Calculated properties

Crystal	Space group	System	Method	Remark	Result
Zr6AlO	R-3	(11-20) surface, 12.5 Å film	r2SCAN	-	workfunction 3.60 eV
Cd4HgO5	C2/m	(100) surface, 19.3 Å film	HSE06	doubtful	CBM depth below vacuum 4.82 eV
Sc₄CSb₂	I4/mmm	-	LDA	-	average DOS within approximately ±0.4 eV of the Fermi level 0.750 states/eV per atom
(110) Ga₆CrLa₂ surface	Fm3̄m	film thickness 9.4 Å	HSE06	not the ground state	workfunction 3.97 eV
V2Mn3CoSi2	R3m	(11-20) surface, 7.9 Å film	PBEsol	doubtful	average DOS within approximately ±0.2 eV of the Fermi level 0.784 states/eV per atom; spin polarization near the Fermi level -29.98 %; largest single-site spin moment (m_max) 1.784 μ_B
(0001) IrBa₃C₃N₃ surface	P6₃/m	film thickness 5.7 Å	LDA	-	CBM depth below vacuum 1.17 eV
(101) NiPt₄Co surface	P4/mmm	film thickness 10.5 Å	r2SCAN	-	net magnetic moment μ 0.76 Bohr magnetons per atom
Rb2AuCuTe2	-	(100) film, about 8 Å thick (on the ordered crystal's own axes), with Tl for the outermost Rb	HISS	-	calculated VBM–CBM gap 1.13 eV